{"formula": "ordered In0.25Ga0.75As0.5Sb0.5", "sg": "Amm2, No. 38", "xc": "r2SCAN", "remark": "without LO-TO splitting", "highest zone-center phonon [cm⁻¹]": 231}